Computed values

| Formula | Case | Theory | Remark | Stable charge state across the Al0.25Ga0.75N band gap [e] |
|---|---|---|---|---|
| dangling bond on a Si atom bonded to three N, with Cl added, near the interface of Si3N4 on the polar orientations of Al0.25Ga0.75N | Al0.25Ga0.75N(000-1)/a-Si3N4, N face, interface 2, distance 1.0 Å into a-Si3N4 | HSE06 | one site in one model; shallow levels aren't counted; a lower structure may be missing | 0.00 |